Task: estimate the r²SCAN result for hexagonal Nb4GeSiN2 in P-6m2.
Answer: volume 14 Å³/atom

Task: estimate the PBEsol result for rhombohedral ScInS2 in R-3m.
Answer: bulk modulus 55 GPa

Task: estimate the HSE06 result for CuAu-ordered InGaP2 (+1% uniaxial deformation along [001], cell otherwise fixed).
Answer: calculated band gap 1.7 eV
In the lab, unstrained InGaP2 (phase not stated) shows a band gap of 1.8 eV.

Q: What does MACE-MPA-0 (machine-learned potential) give for trigonal Al2BPAs2 in P3m1 (+1% biaxial (0001) strain at constant perpendicular cell length)?
A: The energy relative to the unstrained cell is 2.066 meV/atom and the mean in-plane stress, positive in tension is 1.674 GPa.

Q: What does r²SCAN give for tetragonal CaScRh2 in P4/mmm (in the CaYRh2 lattice)?
A: The resistivity at 300 K is 5 μΩ cm.

Q: What does vdW-DF2 give for trigonal Sn3TeS3Se2 in P3m1?
A: The formation energy is -0.3 eV/atom.

Task: estimate the r²SCAN result for orthorhombic V2Nb2CN3 in Amm2.
Answer: volume 10 Å³/atom

Q: What does PBEsol give for monoclinic Li3PTeSe3 in Cm (+1.5% biaxial (100) strain at constant perpendicular cell length) (remark: without LO-TO splitting)?
A: The highest zone-center phonon is 414 cm-1.

Q: What does Tersoff (force field) give for 8H-silicon carbide (uniaxial strain ∥ [1-100]: -1.5%)?
A: The energy relative to the unstrained cell is 3.297 meV/atom and the uniaxial stress, positive in tension is -6.798 GPa.

Q: What does HSE06 give for cubic PdAl in P2_13 (+2% isotropic strain within the (001) plane)?
A: The calculated band gap is 0.0 eV.

Task: estimate the HSE06 result for rhombohedral BaSrF2 in R-3m.
Answer: calculated band gap 0.0 eV

Q: What does PBEsol give for orthorhombic La2ZrScGe2 in Immm?
A: The bulk modulus is 66 GPa.